Computed values

crystal & space group & method & result \\
\hline
Dy10TiSi9O34 & Cm & r²SCAN & volume 13.3 Å³/atom \\
Ta4BeB7 & P63/mmc & r²SCAN & net moment 0.00 μB/atom \\